Calculations on the reaction MoCp2H2 → MoH(C5H5)2* + H* (MoCp2H2 = bis(cyclopentadienyl)dihydridomolybdenum) at a full inhibitor layer of bis(dimethylamino)dimethylsilane (bound by SiMe2(NMe2)2 → SiC4H12N* + C2H6N*; 1.3 per nm²), less one molecule per cell, on W(110) (clean surface) (in-plane cell area 1.48 nm², pressure of the gas 10 Pa) with transition-state theory on optB88-vdW//r2SCAN+rVV10 (remark: not checked against measurements; assumes that the H is carried off; with estimated vibrations) yield a log10 of the net rate per site in s⁻¹, ignoring competing reactions (150 °C) of 4.2, a log10 of the net rate per site in s⁻¹, ignoring competing reactions (250 °C) of 4.2 and a log10 of the net rate per site in s⁻¹, ignoring competing reactions (350 °C) of 4.1.
Calculations on the reaction [C4H10O3Si]H* + MoCl5 → [C4H10O3Si]MoCl4* + HCl at a full inhibitor layer of butyltrihydroxysilane (bound by Si(nBu)(OH)3 → SiC4H11O3* + ½ H2; 5.6 per nm²) on bare TiN(100) (1.78 nm² cell, gas at 10 Pa) with transition-state theory on optB88-vdW//r2SCAN+rVV10 (remark: not checked against measurements; from a constrained structure, not a true saddle; its electronic state is in doubt; the adsorbed precursor is ionized, so this holds only at about one per cell; the final products' energy is unknown; with estimated vibrations) yield a log10 of the net rate per site in s⁻¹, ignoring competing reactions (250 °C) of -47.3, a log10 of the net rate per site in s⁻¹, ignoring competing reactions (400 °C) of -37.3 and a log10 of the net rate per site in s⁻¹, ignoring competing reactions (550 °C) of -30.9.
With transition-state theory on rev-vdW-DF2//r2SCAN+rVV10, we obtain for the reaction RuO3(OH)* + H2 → (RuO3(OH)·H2)* (with its H-H bond parted) on amorphous Al2O3 with 7.2 OH per nm², carrying the product of O-H* + RuO4 → O-RuO3(OH)* (in-plane cell area 1.11 nm², pressure of the gas 10 Pa) (remark: not checked against measurements; one patch of a glass that a learned potential made; the slab has a lower form) a log10 of the net rate per site in s⁻¹, ignoring competing reactions (150 °C) of 1.9, a log10 of the net rate per site in s⁻¹, ignoring competing reactions (250 °C) of 2.1, a log10 of the net rate per site in s⁻¹, ignoring competing reactions (350 °C) of 2.3 and a log10 of the net rate per site in s⁻¹, ignoring competing reactions (450 °C) of 2.4.
Calculations on the reaction O-H* + SiMe3(NMe2) → O-SiMe3* + HNMe2 (SiMe3(NMe2) = (dimethylamino)trimethylsilane) on methylated a-SiO₂ representing SiOCH, with surface densities of 2.8 nm⁻² for Si-CH₃ and 1.4 nm⁻² for OH (in-plane cell area 1.45 nm², pressure of the gas 10 Pa) with transition-state theory on r2SCAN+rVV10 (remark: this method missed its lab check on sticking probabilities; one patch of a glass that a learned potential made; the slab may have a lower form) yield a log10 of the net rate per site in s⁻¹, ignoring competing reactions (150 °C) of -0.4, a log10 of the net rate per site in s⁻¹, ignoring competing reactions (250 °C) of -0.7, a log10 of the net rate per site in s⁻¹, ignoring competing reactions (350 °C) of -1.0 and a log10 of the net rate per site in s⁻¹, ignoring competing reactions (450 °C) of -1.1.
With transition-state theory on ωB97M-V//r2SCAN+rVV10, we obtain for the reaction Si-H* + GeH4 → Si-GeH3* + H2 on Si₀.₅Ge₀.₅(100)-(2×1) with the dangling bond of each dimer atom saturated by one H (in-plane cell area 1.22 nm², pressure of the gas 10 Pa) (remark: r2SCAN+rVV10 missed its lab check on sticking probabilities; one random arrangement of the alloy; other bonds change too; with estimated vibrations) a log10 of the net rate per site in s⁻¹, ignoring competing reactions (150 °C) of -26.6, a log10 of the net rate per site in s⁻¹, ignoring competing reactions (250 °C) of -21.1, a log10 of the net rate per site in s⁻¹, ignoring competing reactions (350 °C) of -17.3 and a log10 of the net rate per site in s⁻¹, ignoring competing reactions (450 °C) of -14.5.
With transition-state theory on r2SCAN+rVV10, we obtain for the reaction HfCp(NMe2)3 → Hf(C5H5)(NMe2)2* + NMe2* (HfCp(NMe2)3 = (cyclopentadienyl)tris(dimethylamido)hafnium) at a full inhibitor layer of CF3COOH (bound by CF3COOH → C2O2F3* + ½ H2; 6.1 per nm²), less one molecule per cell, on Cu(111) (clean surface) (in-plane cell area 1.48 nm², pressure of the gas 10 Pa) (remark: not checked against measurements; a surface atom is drawn up, over an unknown barrier; from a constrained structure, not a true saddle; the adsorbed precursor is ionized, so this holds only at about one per cell; the inhibitors move aside, over an unknown barrier; the product can fall back, so it assumes a further step that takes 1 s; with estimated vibrations) a log10 of the net rate per site in s⁻¹, ignoring competing reactions (150 °C) of -15.9, a log10 of the net rate per site in s⁻¹, ignoring competing reactions (250 °C) of -16.1 and a log10 of the net rate per site in s⁻¹, ignoring competing reactions (350 °C) of -16.3.
Calculations on the reaction N-[C2H6ClSi]* + HfCl4 → N-HfCl3* + [C2H6ClSi]Cl at a full inhibitor layer of dichlorodimethylsilane (bound by SiMe2Cl2 + H* → SiC2H6Cl* + HCl; 2.6 per nm²), less one molecule per cell, on amorphous Si3N4 with 4.3 NH2 and 4.3 NH per nm² (1.16 nm² cell, gas at 10 Pa) with transition-state theory on rev-vdW-DF2//r2SCAN+rVV10 (remark: not checked against measurements; an unconfirmed saddle; its edge-sharing tetrahedra may be unusually reactive; one patch of a glass that a learned potential made; the slab has a lower form; with estimated vibrations) yield a log10 of the net rate per site in s⁻¹, ignoring competing reactions (150 °C) of -27.1, a log10 of the net rate per site in s⁻¹, ignoring competing reactions (250 °C) of -20.7 and a log10 of the net rate per site in s⁻¹, ignoring competing reactions (350 °C) of -17.6.
With transition-state theory on r2SCAN+rVV10, we obtain for the reaction Hf(MeCp)2Me(OMe) → C14H19HfO* + H* (by C-H scission; Hf(MeCp)2Me(OMe) = methoxo(methyl)bis(methylcyclopentadienyl)hafnium) at a full inhibitor layer of trimethoxy(propyl)silane (bound by Si(nPr)(OMe)3 → SiC6H15O3* + ½ H2; 1.9 per nm²), less one molecule per cell, on Ru(0001) (clean surface) (in-plane cell area 1.57 nm², pressure of the gas 10 Pa) (remark: not checked against measurements; an unconfirmed saddle; assumes that the H is carried off; other bonds change too; with estimated vibrations) a log10 of the net rate per site in s⁻¹, ignoring competing reactions (150 °C) of 3.9, a log10 of the net rate per site in s⁻¹, ignoring competing reactions (250 °C) of 4.1 and a log10 of the net rate per site in s⁻¹, ignoring competing reactions (350 °C) of 4.0.
Calculations on the reaction C3H9Si* + H2 → C3H10Si + H* at a full inhibitor layer of (dimethylamino)trimethylsilane (bound by SiMe3(NMe2) + H* → SiC3H9* + C2H7N; 3.4 per nm²) on amorphous TiO₂ with 4.1×10¹⁴ OH/cm² (in-plane cell area 1.46 nm², pressure of the gas 10 Pa) with transition-state theory on HSE06-D3(BJ)//r2SCAN+rVV10 (remark: r2SCAN+rVV10 missed its lab check on layers' densities and losses; one patch of a glass that a learned potential made; with estimated vibrations) yield a log10 of the net rate per site in s⁻¹, ignoring competing reactions (150 °C) of -24.3, a log10 of the net rate per site in s⁻¹, ignoring competing reactions (250 °C) of -19.2, a log10 of the net rate per site in s⁻¹, ignoring competing reactions (350 °C) of -15.7 and a log10 of the net rate per site in s⁻¹, ignoring competing reactions (450 °C) of -13.2.
Calculations on the reaction Si-H* + Mo(NMe2)4 → Si-NMe2* + MoH(NMe2)3 (Mo(NMe2)4 = tetrakis(dimethylamido)molybdenum) on H-terminated Si(100)-(2×1), one H per surface dimer atom (in-plane cell area 1.18 nm², pressure of the gas 10 Pa) with transition-state theory on HSE06-D3(BJ)//r2SCAN+rVV10 (remark: r2SCAN+rVV10 missed its lab check on sticking probabilities; an electron probably moves on adsorption; from a constrained structure, not a true saddle; with estimated vibrations) yield a log10 of the net rate per site in s⁻¹, ignoring competing reactions (150 °C) of -6.4, a log10 of the net rate per site in s⁻¹, ignoring competing reactions (250 °C) of -5.4, a log10 of the net rate per site in s⁻¹, ignoring competing reactions (350 °C) of -4.7 and a log10 of the net rate per site in s⁻¹, ignoring competing reactions (450 °C) of -4.2.
With transition-state theory on ωB97M-V//r2SCAN+rVV10, we obtain for the reaction [C2H3O2]* + Hf(MeCp)2Me2 → Me* + [C2H3O2]Hf(MeCp)2Me* (Hf(MeCp)2Me2 = dimethylbis(methylcyclopentadienyl)hafnium) at a full inhibitor layer of acetic acid (bound by AcOH + OH* → C2H3O2* + H2O; 6.7 per nm²) on amorphous HfO₂ with 6.7×10¹⁴ OH/cm² (in-plane cell area 1.19 nm², pressure of the gas 10 Pa) (remark: not checked against measurements; from a constrained structure, not a true saddle; one patch of a glass that a learned potential made; other bonds change too; the product can fall back, so it assumes a further step that takes 1 s; with estimated vibrations) a log10 of the net rate per site in s⁻¹, ignoring competing reactions (150 °C) of -25.3, a log10 of the net rate per site in s⁻¹, ignoring competing reactions (250 °C) of -23.6 and a log10 of the net rate per site in s⁻¹, ignoring competing reactions (350 °C) of -22.4.
Calculations on the reaction MoCl5 → MoCl4* + Cl* at a full inhibitor layer of aniline (bound by aniline + OH* → C6H6N* + H2O; 2.3 per nm²), less one molecule per cell, on hydroxylated monoclinic ZrO2(-111), with 4.5 bridging OH per nm² (1.33 nm² cell, gas at 10 Pa) with transition-state theory on HSE06-D3(BJ)//r2SCAN+rVV10 (remark: not checked against measurements; the product can fall back, so it assumes a further step that takes 1 s; with estimated vibrations) yield a log10 of the net rate per site in s⁻¹, ignoring competing reactions (250 °C) of -1.7, a log10 of the net rate per site in s⁻¹, ignoring competing reactions (400 °C) of -1.3 and a log10 of the net rate per site in s⁻¹, ignoring competing reactions (550 °C) of -1.0.